When SiTe (Cmc2$_1$, orthorhombic) is calculated with r²SCAN+D3(BJ), the lowest optical-branch frequency at the BZ center (negative for an imaginary mode) is 57.14 cm-1. We ran rVV10 on PtPd5 (P-6m2) (on the lattice of PtAg5) and found that its theoretical band gap E$_g$ is 0.0 eV. We ran PBEsol on Mg$_2$CaP$_2$ (P$\bar{3}$m1, trigonal) and found that its hole eff. mass (directional harmonic avg.) is 0.328 m₀. We ran AM05 on LiCsSO$_4$ (F$\bar{4}$3m, cubic) and found that its isotropic Poisson ratio (VRH) is 0.281, its polycrystalline longitudinal sound velocity is 4.397 km/s, its transverse wave speed c$_T$ in a polycrystalline solid is 2.427 km/s and its Debye temperature Θ$_D$ from the average sound velocity is 311.4 K. When CdHgSeTe (Pm) (+0.8% uniaxial strain along [001]) is calculated with WC, the theoretical band gap E$_g$ is 0.0 eV. We ran MACE-MPA-0+D3(BJ) (machine-learned potential) on Ca$_2$C$_3$ (Pnnm, orthorhombic) (remark: without LO-TO splitting) and found that its ω$_{max}$(Γ) is 1563 cm-1. When Al$_3$P$_2$Sb (I$\bar{4}$m2, tetragonal) (under biaxial strain of +2% in the (001) plane) is calculated with HSE06, the theoretical band gap E$_g$ is 1.7 eV. When Cu$_2$AgPt (P4mm, tetragonal) is calculated with PBEsol (remark: doubtful), the unit-cell parameter c is 6.946 Å. We ran v2-sregTM on BaIrCl6 (R-3m) and found that its theoretical band gap E$_g$ is 0.0 eV. We ran r2SCAN on scheelite-type ZnSrF$_4$ and found that its enthalpy of formation is -3.4 eV/atom. We ran SevenNet-l3i5 (machine-learned potential) on LaAcRb$_2$Se$_4$ (P2/m, monoclinic) and found that its bulk elastic modulus is 28 GPa. When cubic ThO$_2$ (at a pressure of 12 GPa) is calculated with r2SCAN, the theoretical E$_g$ (direct) is 5.067 eV. When ThO2 (Fm-3m) at ambient pressure is measured, the optical gap is 6.0 eV (approximate value).